Calculated properties

Compound	Space group	Method	Excess enthalpy over a mechanical mixture of P3m1 InBSb2 and P3m1 InGaSb2 [meV atom⁻¹]
BGaIn2Sb4	Pm, #6	PET-OMAD-S (machine-learned potential)	4.824